Computed values

vacancy-compensated antipolar Pbca-ZrO2 (12.5 cation% La, 6.25 cation% Ce, 3.12% of O sites vacant), zero external stress, random alloy modelled by one Zr26La4Ce2O62 SQS
functional: r²SCAN
remark: not checked against measurements; the antipolar phase is strongly distorted
pseudocubic short-axis length: 5.180 Å
bpc (apc ≤ bpc ≤ cpc): 5.209 Å
longest pseudocubic lattice parameter: 5.301 Å

antipolar orthorhombic (Pbca) ZrO2 with Si on 6.25% of the cation sites, with the dopants filling adjacent cation planes in turn, normal to the polar phase's c axis, relaxed lattice, Zr30Si2O64 simulation cell
functional: r²SCAN
remark: not checked against measurements
pseudocubic short-axis length: 5.045 Å
bpc (apc ≤ bpc ≤ cpc): 5.095 Å
longest pseudocubic lattice parameter: 5.284 Å